Simulation summary

aluminium tetraoxycarbide (space group Cmc2_1) by a calculation of effective masses (r2SCAN on HSE06's structure, without spin-orbit coupling) -> splitting between the spin-up and spin-down valence band maxima 0.00 eV
AlBiTeO6 (space group P-31c) by a calculation of effective masses (r2SCAN on HSE06's structure, without spin-orbit coupling) -> splitting between the spin-up and spin-down valence band maxima 0.00 eV
AlTlCs2H6 (space group Fm-3m) by a calculation of effective masses (r2SCAN on HSE06's structure, without spin-orbit coupling) -> splitting between the spin-up and spin-down valence band maxima 0.00 eV, average effective mass of the heavier carrier (r2SCAN) 0.55 m_0
Sn2SeS (space group Pmc2_1) by a calculation of effective masses (r2SCAN on HSE06's structure, without spin-orbit coupling) -> splitting between the spin-up and spin-down valence band maxima 0.00 eV, average effective mass of the heavier carrier (r2SCAN) 0.48 m_0
GaCuGe2P4 (space group I-4) by a calculation of effective masses (r2SCAN on HSE06's structure, without spin-orbit coupling) -> splitting between the spin-up and spin-down valence band maxima 0.00 eV, average effective mass of the heavier carrier (r2SCAN) 0.37 m_0
ZrHg3Se2Cl6 (space group P2_1/c) by a calculation of effective masses (r2SCAN on HSE06+D3's structure, without spin-orbit coupling) -> splitting between the spin-up and spin-down valence band maxima 0.00 eV
SnZrS4 (space group P2/m) by a calculation of effective masses (r2SCAN on HSE06+D3's structure, without spin-orbit coupling) -> splitting between the spin-up and spin-down valence band maxima 0.00 eV
Mg2CdAs2 (space group P3m1) by a calculation of effective masses (r2SCAN on HSE06's structure, without spin-orbit coupling) -> splitting between the spin-up and spin-down valence band maxima 0.00 eV, average effective mass of the heavier carrier (r2SCAN) 0.39 m_0
CdRbBO3 (space group P2_13) by a calculation of effective masses (r2SCAN on HSE06's structure, without spin-orbit coupling) -> splitting between the spin-up and spin-down valence band maxima 0.00 eV
MgB2C2 (space group Cmce) by a calculation of effective masses (r2SCAN on HSE06's structure, without spin-orbit coupling) -> splitting between the spin-up and spin-down valence band maxima 0.00 eV, average effective mass of the heavier carrier (r2SCAN) 0.64 m_0
bismuth copper oxysulfide (space group P4/nmm) by a calculation of effective masses (r2SCAN on HSE06's structure, without spin-orbit coupling) -> splitting between the spin-up and spin-down valence band maxima 0.00 eV, average effective mass of the heavier carrier (r2SCAN) 1.02 m_0
PdBeS2 (space group P4_2/mmc) by a calculation of effective masses (r2SCAN on HSE06's structure, without spin-orbit coupling) -> splitting between the spin-up and spin-down valence band maxima 0.00 eV
elpasolite caesium silver antimony chloride by a calculation of effective masses (r2SCAN on HSE06's structure, without spin-orbit coupling) -> splitting between the spin-up and spin-down valence band maxima 0.00 eV, average effective mass of the heavier carrier (r2SCAN) 0.48 m_0
La2GeI2 (space group P-3m1) by a calculation of effective masses (r2SCAN on HSE06+D3's structure, without spin-orbit coupling) -> splitting between the spin-up and spin-down valence band maxima 0.00 eV
ottemannite ditin trisulfide by a calculation of effective masses (r2SCAN on HSE06+D3's structure, without spin-orbit coupling) -> splitting between the spin-up and spin-down valence band maxima 0.00 eV
WPbBa2O6 (space group R-3) by a calculation of effective masses (r2SCAN on HSE06's structure, without spin-orbit coupling) -> splitting between the spin-up and spin-down valence band maxima 0.00 eV
LaPb2NaSe4 (space group I4/mmm) by a calculation of effective masses (r2SCAN on HSE06's structure, without spin-orbit coupling) -> splitting between the spin-up and spin-down valence band maxima 0.00 eV, average effective mass of the heavier carrier (r2SCAN) 0.21 m_0
GaInO3 II by a calculation of effective masses (r2SCAN on HSE06's structure, without spin-orbit coupling) -> splitting between the spin-up and spin-down valence band maxima 0.00 eV
HgLaI5 (space group Cm) by a calculation of effective masses (r2SCAN on HSE06+D3's structure, without spin-orbit coupling) -> splitting between the spin-up and spin-down valence band maxima 0.00 eV
InAlO2 (space group P213) by a calculation of effective masses (r2SCAN on HSE06's structure, without spin-orbit coupling) -> splitting between the spin-up and spin-down valence band maxima 0.00 eV
Zr2Se3S3 (space group Pm) by a calculation of effective masses (r2SCAN on HSE06+D3's structure, without spin-orbit coupling) -> splitting between the spin-up and spin-down valence band maxima 0.00 eV
tetragonal copper cadmium germanium selenide by a calculation of effective masses (r2SCAN on HSE06's structure, without spin-orbit coupling) -> splitting between the spin-up and spin-down valence band maxima 0.00 eV, average effective mass of the heavier carrier (r2SCAN) 0.74 m_0
Ba2LuAsO6 (space group Fm-3m) by a calculation of effective masses (r2SCAN on HSE06's structure, without spin-orbit coupling) -> splitting between the spin-up and spin-down valence band maxima 0.00 eV
γ-magnesium orthogermanate by a calculation of effective masses (r2SCAN on HSE06's structure, without spin-orbit coupling) -> splitting between the spin-up and spin-down valence band maxima 0.00 eV
Mg2LuSbO6 (space group R3) by a calculation of effective masses (r2SCAN on HSE06's structure, without spin-orbit coupling) -> splitting between the spin-up and spin-down valence band maxima 0.00 eV
cadmium metagermanate (space group C2/c) by a calculation of effective masses (r2SCAN on HSE06's structure, without spin-orbit coupling) -> splitting between the spin-up and spin-down valence band maxima 0.00 eV